DFT results

We ran DFT (PBEsol) on GdAgGe in P-62m, #189 and found that its μ_spin(Gd) is 6.98 μB.
When orthorhombic Mo₂C is calculated with HSE06+D3, the volume is 11.8 Å³ per atom.
When LiNbO3 (R3c) is measured, the C33 is 242.4 GPa (single crystal, constant electric field), the C44 is 60 GPa (trigonal, 298 K) and the C66 is 75 GPa (single crystal, from (c11-c12)/2). When ferroelectric LiNbO3 in R3c is calculated with PBE+D3, the elastic constant C33 is 229 GPa, the elastic constant C44 is 56.3 GPa and the elastic constant C66 is 67.7 GPa.
We ran DFT-LDA on Gd₄GaSbS₉ in Aea2, #41 and found that its net magnetic moment μ is 0.00 μB/atom.